DFT results

Within PBEsol on rescaled r2SCAN geometries (VASP), Re on Al's site at the intrinsic stacking fault on (111) in Al (Fm-3m) (relative to its site in the bulk) (remark: not checked against measurements; the reference site may not be converged) is found to have a site energy ΔE in a hexagonal (ABA) stacking environment, 1.2 Å from the central plane of the planar defect of 0.079 eV, a segregation energy in a cubic-stacked layer 3.5 Å from the fault centre of 0.145 eV and a segregation energy in a cubic-stacked layer 5.8 Å from the fault centre of -0.096 eV.

Within harmonic transition-state theory on rev-vdW-DF2, the surface reaction HCl(ads) → Cl(ads) + H(ads) on tetragonal MoSi2(112) (Si-terminated, F precoverage 9.7 nm⁻²) (surface cell area 1.24 nm²) (remark: this method missed its lab check on clean surfaces' barriers; the surface itself rearranges; may include a further rebuilding of the surface; any barrier to entering the layer is left out) is found to have a log10 of the reactive sticking coefficient at 300 °C, neglecting site blocking by the layer of -4.3.

An N atom (bonded to 2 H and C, and to Mo of the surface) of intact adsorbed aniline on Mo(110) surface with a 1/2 ML (2×1) oxygen overlayer in threefold sites (coverage 0.89 × 10¹⁴ cm⁻²) was studied in RPBE ΔSCF on r2SCAN+rVV10 geometries (remark: its lab check passed, but had no case like this), where its N 1s core-level binding energy relative to EF (calibrated against one experimental peak) equals 400.20 eV.

the attack of OH⁻ in water that breaks the Si-Si bond (SiH2-SiH2) of cyclic SiH2(SiH2)3 (an a-Si cluster model) (direct mechanism with no adduct intermediate, 3 additional explicit waters, etchant concentration 1 mol/L) was studied in ωB97M-V/SMD//B3LYP-D4 (remark: this method missed its lab check), where its gas-phase electronic contribution to the activation free energy at 25 °C equals -60.5 kJ/mol, its implicit solvation contribution to the free energy barrier at 25 °C equals 51.8 kJ/mol, its zero-point component ΔE_ZPE of the Gibbs activation energy at 25 °C equals 8.0 kJ/mol, its thermal contribution to the activation enthalpy (excluding zero-point energy) at 25 °C equals -1.2 kJ/mol and its entropic barrier −TΔS‡ at 25 °C equals 54.6 kJ/mol.

Within PBE0-D3(BJ), gaseous IrI3 (remark: a ground state's spin is unsure) is found to have an E(S=0) − E(S=1) of 7.9 kJ/mol and an energy of the quintet relative to the triplet of 18.1 kJ/mol.

The etch step (*Si)Ge(OH)3 + HF(g) → *SiH + GeF(OH)3(g) (HF breaking the last Ge-Si back bond) on H-terminated Si(111) (one H per surface Si atom) (1.15 nm² surface cell) was studied in HSE06-D3(BJ)//r2SCAN+rVV10 with a CCSD(T) cluster correction (remark: not checked against measurements), where its pre-reaction adsorption energy (negative = favorable) equals -0.49 eV, its energy of the separated products relative to the separated reactants equals 0.01 eV, its reaction energy from separated reactants to adsorbed products equals -0.26 eV and its E_des of the gaseous product equals 0.27 eV.

Within HSE06 on r2SCAN geometries, an O atom (bonded to 3 Ga at 1.83 to 2.02 Å) in amorphous Ga2O3 (defect-free quenched configuration #1) (remark: such values missed their lab check; a learned potential made the glass) is found to have an oxygen-17 quadrupolar coupling C_Q of 5.10 MHz.

An O atom (bonded to 3 Ga; 3.12 Å from the defect) at an O vacancy (charge 0; the missing O was bonded to 2 Ga and 1 Zn; nearest metals Zn at 1.6 Å, Ga at 1.6 Å, Ga at 2.7 Å, Zn at 3.7 Å and Ga at 3.7 Å) in a-Ga-Zn-O (cation ratio Ga:Zn = 1:1) was studied in HSE06 on r2SCAN geometries (remark: such values missed their lab check; a learned potential made the glass; the sign means little, as η is near 1), where its oxygen-17 quadrupolar coupling C_Q equals -6.57 MHz.

F on O's site in amorphous InGaZnO4 (cooled at 3 K/ps) (at an O site originally bonded to Ga at 1.87 Å, Zn at 2.06 Å, In at 2.12 Å) was studied in HSE (remark: a learned potential made the glass; not checked against measurements; one site in one model; includes a lasting rearrangement of the glass), where its energy change on filling the oxygen vacancy from ½F2 (charge 0 before and +1 after, Fermi level at the conduction band edge, negative if favourable) equals -4.54 eV and its energy change on filling the oxygen vacancy from ½F2 (charge +2 before and +1 after, Fermi level at the conduction band edge, negative if favourable) equals -4.72 eV.

Within r²SCAN, the Mn-H pair (Mn(Ga)–H(i)) in hexagonal GaN (charge +1, Cs symmetry, local vibrational mode: the 4th highest of 4, mostly of atoms other than the defect's H, in a phonon gap) is found to have a fractional contribution to the kinetic energy of the mode from one nitrogen atom located 1.02 Å from the defect hydrogen of 0.61, a kinetic energy distribution (KED) fraction for the H atom in the defect of 0.07, a mode kinetic energy fraction on the larger contributor of 2 nearby N atoms of 0.04 and a normalised kinetic energy distribution (KED) weight of the N atom contributing less to the mode out of 2 nearby of 0.02.

Within RPBE//rev-vdW-DF2, the reaction H2* → 2 H* on Al/Sc-terminated Al3Sc(111) precovered with 13.8 N per nm² (1.16 nm² cell) (remark: the surface itself rearranges; counts from the reactant's rearranged layer; the layer is metastable) is found to have a transition-state energy relative to the gas-phase reactant of 0.99 eV.

Within r2SCAN+rVV10, the 6-cation-layer unsupported (010) slab of polar Pmn2_1 HfO2 (Miller indices referred to a 3.4 × 5.1 × 3.8 Å cell, clean surface) (remark: not checked against measurements) is found to have a ⟨q_Bader⟩ of cations in cation layer 1 (surface layer = 1, average of both faces) of 2.60 e, a ⟨q_Bader⟩ of cations in cation layer 2 (surface layer = 1, average of both faces) of 2.65 e and a ⟨q_Bader⟩ of cations in cation layer 3 (surface layer = 1, average of both faces) of 2.66 e.